Computed values

formula  space group  case  theory  remark  orientationally averaged effective hole mass (harmonic average) [mₑ]
PdRb2SSe  Cm  -  PBEsol  doubtful  1.455
ZnBaGe2O6  R-3  on the lattice of SrZnGe2O6  mBJ  doubtful  2.586
double perovskite YBa2SbO6  -  -  PBEsol  doubtful  1.256
LuLiS2  R-3m  -  TM  -  0.862